Crystal & Space group & Method & Remark & Result & lab value \\
\hline
MnTiTe3 & R-3 & r2SCAN+rVV10 & - & Bader partial charge averaged over Mn sites 0.96 e; Bader partial charge averaged over Ti sites 1.50 e; Bader partial charge averaged over Te sites -0.82 e & - \\
CaFeF6 & P-1 & r2SCAN+U & - & TCW 1.6 K & - \\
Ta5Nb4Ir & P4/mmm & r²SCAN & - & ratio of absorption cross-section to particle volume for a small sphere suspended in water at wavelengths of 400 to 700 nm 16 μm²/μm³; ratio of absorption cross-section to particle volume for a small sphere suspended in water at wavelengths of 700 to 1350 nm 3.4 μm²/μm³ & - \\
Y2Ni2Ge & C2/c & r²SCAN & - & rigidity modulus 38.5 GPa; Young modulus 103 GPa; ν 0.33; density 6.74 g/cm³; bulk modulus (K) 102 GPa; elastic anisotropy index Aᵁ 0.29 & - \\
Sc2TiNbN4 & P2/m & r²SCAN & metallic, and in good metals electrons carry most of the heat & B/G 1.47; speed of sound (longitudinal) 9.44 km s⁻¹; transverse wave speed cT 5.64 km s⁻¹; mean sound speed 6.24 km s⁻¹; Debye temp. 846 K; κ_min 2.4 W m⁻¹ K⁻¹ & - \\
RbTi2Br6 & C2/m & r2SCAN+U+rVV10 & - & ΔEf -1.55 eV atom⁻¹ & - \\
TiFeNiZn & F-43m & r²SCAN & - & reflectivity (450 nm) 57 %; reflectivity (550 nm) 52 %; reflectivity (633 nm) 52 %; reflectivity (650 nm) 51 % & - \\
CuHgSBr & Pmma & r2SCAN+rVV10 & - & energy above hull (E_hull) 26 meV/atom; E_coh 2.72 eV atom⁻¹; density 6.65 g/cm³; E_form (SOC) -0.366 eV atom⁻¹ & CuHgSBr (orthorhombic): density 6.57 g/cm³ (298 K) \\
Sr2BeO3 & Cmce & r²SCAN & - & electron DOS mass mde 0.72 m₀; Nc at 300 K 1.5e+19 cm^-3; E_CB2 − E_CB1 0.19 eV; mh 2.2 m₀; density of states effective mass of holes 2.7 m₀; Nv at 300 K 1.1e+20 cm^-3 & - \\
Fe2NiPd6 & Fmmm & r²SCAN & metallic, and in good metals electrons carry most of the heat & B/G 2.82; speed of sound (longitudinal) 5.00 km s⁻¹; transverse wave speed cT 2.46 km s⁻¹; mean sound speed 2.76 km s⁻¹; Debye temp. 341 K; κ_min 0.95 W m⁻¹ K⁻¹ & - \\
C4H4FN3O & P21/c & r2SCAN+rVV10 & - & H–N nearest-neighbor distance 1.01 Å; C–H nearest-neighbor distance 1.08 Å; C–O nearest-neighbor distance 1.25 Å; C–N nearest-neighbor distance 1.33 Å; C–F nearest-neighbor distance 1.35 Å & - \\
Mg6In5Ge & P2/m & r²SCAN & - & n(Ge 4p) per atom summed over filled states 3.4; germanium 4p band centre (filled states only, Fermi level at zero) -2.85 eV & - \\